Formula  System  Functional  Remark  Electric quadrupole coupling constant C_Q of the O-17 nucleus [MHz]
amorphous InGaZnO4 of low density (5.53 g/cm³)  O atom (bonded to 2 In and 1 Ga; 3.61 Å from the defect) at interstitial H (charge -1; as a hydroxyl; nearest metals Ga at 2.2 Å, Zn at 2.4 Å, In at 2.7 Å, Ga at 2.8 Å and Zn at 2.9 Å)  HSE06 on r2SCAN geometries  such values missed their lab check; a learned potential made the glass; metals trap two of the electrons, and in HSE06 such forms are almost never as stable as charge +1; includes a lasting rearrangement of the glass  6.27